Simulation summary

* In5Rh2 [C2/m, No. 12], (100)-oriented surface, 13.2 Å thick: BEEF-vdW (remark: doubtful: it includes the strain energy of another functional's geometry) E_surf 0.80 J m⁻²
* B2 NiAl [Pm-3m], Mo substituting for Al, 1 in 16: DFT (r2SCAN) DOS near E_F (about ±0.4 eV) 0.518 states/eV per atom
* SbSe2SnY4 [P2/m, No. 10]: DFT-PBEsol formation enthalpy -1.43 eV per atom
* Cr4GeSe8 [R-3m, No. 166], Mn dopant on a Cr site (site 2 of 2), 1-in-8 replacement: HSE12s total magnetic moment per cell 21.51 μ_B, largest local spin magnetic moment μ_spin 3.990 μ_B
* Bi2CaRa2 [Cc, No. 9], Rb dopant on a Ra site (5-fold site), 1-in-12 replacement: hybrid DFT (HSE06) calculated largest energy gap near the Fermi level 1.028 eV, calculated electronic gap between occupied and empty levels 0.000 eV
* cadmium bromide (CdBr2), Tl dopant on a Cd site in a sheet, 1-in-12 replacement: hybrid DFT (HSE06) substitution energy E_sub 1.60 eV
* AuPt2Te3 [P-3m1, No. 164], (0001)-oriented surface, 15.3 Å thick: DFT-PBEsol work function φ 4.82 eV
* S3Sn2Te5W2 [P1, No. 1]: hybrid DFT (HSE06) (remark: doubtful: it includes the strain energy of another functional's geometry) energy of mixing ΔE_mix (reference states: WSnTe4 and WSnS4, both in space group Cm) -11.39 meV per atom